HSE06 ΔSCF on r2SCAN+rVV10 geometries gives a Cl atom (in Cl2OV; bonded to V; one of 2 alike) of the adsorbed product of the step O-H* + VOCl3 → O-VOCl2* + HCl on α-cristobalite SiO2(101) with 4.9 single silanols per nm² (coverage 0.61 per nm²) (remark: not checked against measurements; the product may have lower forms) a Cl 2p3/2 core-level shift with respect to V-bound Cl in gaseous VOCl3 of -0.63 eV. RPBE ΔSCF on r2SCAN+rVV10 geometries predicts that a Cl atom (bonded to 3 Ru of the surface) of reacted WOCl4 (split into Cl3OW (on Ru) and Cl (on Ru)) on bare Ru(0001) surface (surface coverage 0.99 nm⁻²) (remark: not checked against measurements; other products may be lower) has a BE(Cl 2p3/2) + Φ(adsorbate-free surface) − BE(Cl 2p3/2, Cl bonded to W in WOCl4 gas) of -2.11 eV. r2SCAN ΔSCF on r2SCAN+rVV10 geometries predicts that a Cl atom (in ClH2Si; bonded to Si) of reacted SiH2Cl2 (split into ClH2Si (on Si) and Cl (on Si)) on bare Si(100), with buckled dimers (p(2×2)) (coverage 0.85 per nm²) (remark: not checked against measurements; other products may be lower) has a Cl 2p3/2 core-level shift with respect to Si-bound Cl in gaseous SiH2Cl2 of -1.81 eV, a Cl 2p3/2 initial-state shift vs. Si-bound Cl in SiH2Cl2(g) of 0.12 eV and a core-hole screening part of the Cl 2p3/2 CLS relative to Cl bonded to Si in an isolated SiH2Cl2 molecule of -1.93 eV. PBEsol ΔSCF on r2SCAN+rVV10 geometries predicts that a Cl atom (bonded to Hf of the surface; accepting an H bond from O) of reacted SiH3Cl (split into SiH3 (on Hf and O) and Cl (on Hf)) on surface-hydroxylated m-HfO2(-111) (2.3 OH_t and 2.3 OH_br per nm²) (surface coverage 0.76 nm⁻²) (remark: not checked against measurements; other products may be lower) has a Cl 2p3/2 core-level shift with respect to Si-bound Cl in gaseous SiH3Cl of -3.41 eV.